- ScHfCuGa (F-43m), (110) surface, 4.6 Å film: DFT (r2SCAN) E_vac − EF 3.6 eV
- Ba1 Ga1 Ir1 Sr1(11-20) surface (R3m, no. 160), 4.3 Å film: HSEsol+SOC (remark: doubtful) near-Fermi-level density of states (DOS, window half-width ≈ 0.2 eV) 0.559 states/eV per atom
- Mo1 S1 Se1, 2D slab: DFT-LDA (remark: doubtful) CBM depth below vacuum 4.7 eV
- Au3In2Bi2 (C2/m), (001) surface, 5.7 Å film: DFT (PBEsol) E_vac − EF 4.0 eV
- B2 Co1 Mg2 Rh5 (P4/mbm, no. 127), neutral magnesium-site vacancy, 40-atom cell, from the pure elements: MACE-MPA-0 (machine-learned potential) formation energy E_f 2.8 eV
- Al5 Cu1 Rh4 (P4/mmm, no. 123), ruthenium replacing rhodium (site 2 of 2), 1 in 16: DFT (r2SCAN) near-Fermi-level density of states (DOS, window half-width ≈ 0.4 eV) 0.220 states/eV per atom
- Al5Si (P31m), Ge substituting for Si, 1 in 12: HSEsol near-Fermi-level density of states (DOS, window half-width ≈ 0.4 eV) 0.377 states/eV per atom
- Cd1 Pb4 S5 (Immm, no. 71): hybrid DFT (HSE06) ΔHf -0.5 eV per atom
- Co2Pt3Ni (P-3m1): PET-OMat-S (machine-learned potential) lowest optical-branch frequency at the BZ center (negative for an imaginary mode) 68.06 cm⁻¹
- At1 La1 O1 (P4/nmm, no. 129), 2D slab, 2 layers: HSE06+D3 ionisation energy 6.5 eV
- Pb1 Pd1 Th1 (F-43m, no. 216), neutral palladium-site vacancy, 24-atom cell, from the pure elements: DFT (PBEsol) formation energy E_f 2.0 eV
- Bi4 Ge1 Te7 (P-3m1, no. 164), silicon replacing tellurium (site 2 of 4), 1 in 21: r²SCAN+rVV10 lattice parameter a 4.339 angstrom, c lattice constant 23.95 angstrom, doped-site bond distance d_avg, averaged over the 3 nearest neighbours 2.793 angstrom, volumetric strain based on volume per atom -2.290 %
- N2 Ni1 S2 (C2/m, no. 12): r²SCAN+rVV10 calculated largest energy gap near the Fermi level 0.594 eV, calculated energy of the lowest unoccupied state relative to the highest occupied state 0.594 eV
- 2H-barium nickelate, lutetium replacing barium, 1 in 6: r²SCAN+rVV10 (remark: doubtful: it includes the strain energy of another functional's geometry) substitution energy -0.4 eV
- ScZrRuGa (P4mm), (110) surface, 9.2 Å film: r²SCAN+SOC calculated VBM–CBM gap 0.0 eV
- In5 La6 Zn1(100) surface (Cmmm, no. 65), 8.2 Å film: AM05 near-Fermi-level density of states (DOS, window half-width ≈ 0.2 eV) 1.248 states/eV per atom
- Co3 Sn4 (R-3m, no. 166): DFT (PBEsol) (remark: without LO-TO splitting) highest optical phonon frequency at Γ 223 cm⁻¹
- Fe1 Pd4 Pt4 (I4/mmm, no. 139): SevenNet-0 (machine-learned potential) incompressibility 166 GPa
- Pd3 V1(0001) surface (P63/mmc, no. 194), 4.4 Å film: DFT (r2SCAN) mean nearest-neighbour distance 2.553 angstrom, slab thickness d between the centres of the outermost atoms 2.326 angstrom, min. internuclear distance 2.553 angstrom
- ordered In0.875Ga0.125Se0.75S0.25 (Pm, no. 6), neutral indium-site vacancy (site 4 of 7), 32-atom cell, from the pure elements: MACE-MPA-0+D3(BJ) (machine-learned potential) formation energy E_f 2.1 eV
- Au5 Cu4 Mg1 (P4/mmm, no. 123), neutral magnesium-site vacancy, 40-atom cell: optB88-vdW near-Fermi-level density of states (DOS, window half-width ≈ 0.4 eV) 0.297 states/eV per atom
- Se1 Te6 Zn7 (R3m, no. 160), antimony replacing tellurium (site 4 of 6), 1 in 18: hybrid DFT (HSE06) calculated energy of the lowest unoccupied state relative to the highest occupied state 0.000 eV
- Co3 Ga2 Ge2 (Immm, no. 71), rhodium replacing cobalt (8-fold site), 16.7% Rh: hybrid DFT (HSE06) near-Fermi-level density of states (DOS, window half-width ≈ 0.4 eV) 0.264 states/eV per atom, spin polarization near EF -14.07 %, total magnetic moment per cell 4.344 μB, largest local spin magnetic moment μ_spin 1.182 μB
- As1 Sr2 (I4/mmm, no. 139): hybrid DFT (HSE06) (remark: doubtful: it includes the strain energy of another functional's geometry) ΔHf -1.0 eV per atom